Simulation summary

Compound	Space group	Case	Functional	Remark	Result
one Y atom on free-standing graphene with a six-atom hole (one ring)	-	-	rev-vdW-DF2 on r2SCAN+rVV10 geometries	the same calculation in r2SCAN+rVV10 missed its lab check	−ΔE_ads at the most stable site, relative to the free atom 10.98 eV; most favourable site energy, adatom on the perfect sheet taken as zero -9.28 eV
gas-phase dissociative ionization e⁻ + GeMe3(OiPr) → GeMe3⁺ + OiPr + 2 e⁻	-	-	B2GP-PLYP-D3(BJ)//ωB97X-D3(BJ)	not checked against measurements	thermochemical threshold at 0 K 10.40 eV
a-In–Ga–Zn–O with cation ratio In:Ga:Zn = 10:1:1	-	In atom (bonded to 6 O; 3.61 Å from the defect) at interstitial H (charge -1; as H on metal; nearest metals In at 1.9 Å, In at 2.2 Å, In at 2.6 Å, In at 3.2 Å and In at 3.3 Å)	r2SCAN	not checked against measurements; a learned potential made the glass; usually not the lowest form at this charge; without the cell's charged background, about 0.2 eV higher per unit of positive charge; with the core hole its sign may differ	In 1s binding energy shift without final-state effects, relative to the In average in the defect-free film 0.04 eV; In 1s binding energy shift without final-state effects, relative to the same atom in the absence of the defect 0.01 eV
a-In–Ga–Zn–O with cation ratio In:Ga:Zn = 1:3:2	-	O atom (bonded to 1 Ga and 2 Zn; 3.14 Å from the defect) at an O vacancy (charge +2; the missing O was bonded to 1 In, 1 Ga and 1 Zn; nearest metals Zn at 2.4 Å, In at 2.5 Å, Ga at 2.8 Å, Zn at 3.1 Å and Zn at 3.3 Å)	r2SCAN	not checked against measurements; a learned potential made the glass; without the cell's charged background, about 0.2 eV higher per unit of positive charge; with the core hole its sign may differ	O 1s binding energy shift without final-state effects, relative to the O average in the defect-free film -0.04 eV; O 1s binding energy shift without final-state effects, relative to the same atom in the absence of the defect -0.32 eV
Si–N bond cleavage in Si(OH)3-NHSiH3 (a silicon nitride cluster model) by OH⁻ with N(CH3)4⁺ in aqueous solution	-	reactants plus 3 explicit H2O, preformed etchant complex conc. 1 M, associative mechanism	LC-ωPBE-D3(BJ)/SMD//B3LYP-D4	this method missed its lab check; in ωB97M-V/SMD it lies below a neighboring minimum, so is no barrier from that side	ΔG‡ for Si-N cleavage with H transfer via TS3 measured from the separated reactants at 25 °C 30.1 kJ/mol
YAl3N4	Cm	Ge on Y's site, an ordered alloy	DD-RSH-CAM	-	d_min(Ge–N), q = +1 1.84 Å; distance of the Ge atom from the lattice site, charge +1 0.04 Å
a-In–Ga–Zn–O with cation ratio In:Ga:Zn = 3:1:2	-	O atom (bonded to 2 In and 1 Zn at 1.92 to 2.10 Å), quenched, defect-free, sample ID 1	HSE06 on r2SCAN geometries	such values missed their lab check; a learned potential made the glass	¹⁷O C_Q 4.39 MHz
FeB-type TiSi	-	(110) single crystal, in-plane transport perpendicular to [001], fully diffuse surface scattering (p = 0)	r2SCAN + a Boltzmann size-effect model	not checked against measurements; its bulk resistivity comes from a calculation that missed its lab check	square-wire resistivity at 295 K and 5 nm linewidth 76.8 micro-ohm cm; square-wire resistivity at 295 K and 10 nm linewidth 48.9 micro-ohm cm; square-wire resistivity at 295 K and 20 nm linewidth 34.5 micro-ohm cm